Computed values

Hf2La2O7 [C2/m, monoclinic], on the lattice of La2Ti2O7; GW (G0W0 from r2SCAN); theoretical smallest direct gap: 5.388 eV
Ga2InPdLa [I-4m2, tetragonal]; r2SCAN; density: 7.890 g/cm³; mean distance to the nearest neighbour: 2.720 Å; lattice constant a: 4.343 Å; lattice constant c: 11.15 Å; mean distance from the In site to its 4 nearest neighbours: 2.667 Å
In3Ti4 [P6/mmm, hexagonal]; PBEsol; lowest optical phonon at the zone centre (negative if imaginary): 58.20 cm⁻¹
antiperovskite SnSr3O [Pm-3m, cubic]; PBEsol; shear modulus (Hill average): 38.86 GPa; Young's modulus (Hill average): 92.09 GPa; elastic constant C11: 96.45 GPa; elastic constant C12: 24.82 GPa; elastic constant C44: 41.04 GPa; highest zone-centre vibration of the computed cell: 250.5 cm⁻¹